First-principles data

r2SCAN gives a free-standing 0.66 nm thick (112) film of NbP [I41md] (6 atomic layers, unlike faces with the top one Nb-terminated, with 3.4 H atoms/nm² adsorbed in an ordered layer on the top face) (remark: not checked against measurements; for the clean film: magnetic here, unlike the bulk, perhaps spuriously) an adsorption energy per H atom (against ½ H2, negative if bound, without zero-point energy) of -0.86 eV.